{"compound": "a 6-layer stack of MoS2 in AbA BcB AbA BcB CaC BcB stacking", "system": "sites lettered from the bottom, anions in capitals", "method": "rev-vdW-DF2 with spin-orbit coupling", "remark": "not checked against measurements", "E_VBM(Γ) − E_vac (top side) [eV]": -5.504, "layer-resolved VBM weight (layer 1, numbered bottom to top) [%]": 1, "layer-resolved VBM weight (layer 2, numbered bottom to top) [%]": 6, "layer-resolved VBM weight (layer 3, numbered bottom to top) [%]": 14, "layer-resolved VBM weight (layer 4, numbered bottom to top) [%]": 33, "layer-resolved VBM weight (layer 5, numbered bottom to top) [%]": 38}
{"compound": "monolayer WS₂ supported on a monolayer of polar α-phase In₂Se₃", "system": "√7×√7 on 2×2 cells, rotated by 19°, the polar layer strained to fit, the polar layer's dipole away from WS2, which lies on its sixfold side", "method": "rev-vdW-DF2 with spin-orbit coupling", "remark": "not checked against measurements; rough, as the gap is nearly or fully closed", "VBM w.r.t. upper vacuum, at K (folded supercell zone) [eV]": -5.730, "layer-resolved VBM weight (layer 1, numbered bottom to top) [%]": 0.00, "layer-resolved VBM weight (layer 2, numbered bottom to top) [%]": 100, "lowest conduction band energy (at Γ of the folded supercell zone) minus the top vacuum energy [eV]": -5.664, "fraction of the CBM state localized on layer 1 from the bottom [%]": 75, "fraction of the CBM state localized on layer 2 from the bottom [%]": 25}
{"compound": "SnSSe/SnSe₂ van der Waals bilayer in AbC AbC stacking, upper SnSSe layer with S facing SnSe₂, Se facing vacuum and Sn in between", "system": "atomic planes listed from the bottom, A/B/C for anions, layers strained to share one in-plane unit cell", "method": "rev-vdW-DF2", "remark": "not checked against measurements", "energy of the valence band top measured from the vacuum level above [eV]": -5.901, "CBM energy referenced to the top-surface vacuum level [eV]": -5.402}
{"compound": "bilayer of MoSiGeN4 (N-Si-N-Mo-N-Ge-N from the bottom) in AbBcBbA BcCaCcB stacking", "system": "atomic planes listed from the bottom, A/B/C for anions and a/b/c for cations", "method": "rev-vdW-DF2", "remark": "not checked against measurements", "energy of the valence band top measured from the vacuum level above [eV]": -5.943, "CBM energy referenced to the top-surface vacuum level [eV]": -5.019}
{"compound": "In₂S₃/In₂S₃ bilayer with α-In₂Se₃-type layers, octahedral sides outward and stacking sequence AcBbA BcCaB", "system": "under a normal load of 1 GPa, stacking sequence read from the bottom, uppercase = anion", "method": "rev-vdW-DF2 with spin-orbit coupling", "remark": "not checked against measurements; a layer's own planes slip at some shifts, so it may keep its form only by symmetry", "valence band maximum at 0.29 of the way from Γ to M relative to the upper vacuum level [eV]": -7.189, "layer-resolved VBM weight (layer 1, numbered bottom to top) [%]": 98, "layer-resolved VBM weight (layer 2, numbered bottom to top) [%]": 2, "conduction band edge at Γ with respect to the vacuum level above the slab [eV]": -6.292, "fraction of the CBM state localized on layer 1 from the bottom [%]": 47, "fraction of the CBM state localized on layer 2 from the bottom [%]": 53}
{"compound": "antiparallel bilayer of H-WTe2 on GaS in AbbA BaB stacking", "system": "atomic planes listed from the bottom, A/B/C for anions, layers strained to share one in-plane unit cell", "method": "LDA", "remark": "not checked against measurements", "energy of the valence band top measured from the vacuum level above [eV]": -5.027, "CBM energy referenced to the top-surface vacuum level [eV]": -3.971}
{"compound": "antiparallel PbBr₂ bilayer built from CdI₂-type layers, AbC AcB stacked", "system": "atomic planes listed from the bottom, A/B/C for anions and a/b/c for cations", "method": "rev-vdW-DF2", "remark": "not checked against measurements", "energy of the valence band top measured from the vacuum level above [eV]": -7.126, "CBM energy referenced to the top-surface vacuum level [eV]": -4.463}